Computed values

1. Hf2V2C3 (C2/m): SevenNet-l3i5 (machine-learned potential) volume 12 Å³ per atom
2. BaCrS3 (P63/mmc): GGA-PBEsol volume 21 Å³ per atom
3. Ta<sub>4</sub>Nb<sub>2</sub>MoWCo<sub>4</sub> (Amm2, #38): GGA-PBEsol volume 15 Å³ per atom
4. Sc4Ni3Sn (C2/m): HSE volume 17 Å³ per atom
5. BiPTe (Pnma, #62): GGA-PBEsol volume 27 Å³ per atom
6. CdSnAsSb (Cm, #8): LDA volume 30 Å³ per atom
7. ZrTi3V2C6 (C2/m): GGA-PBEsol volume 10 Å³ per atom
8. SrCuGe2 (P21/m): r²SCAN volume 21 Å³ per atom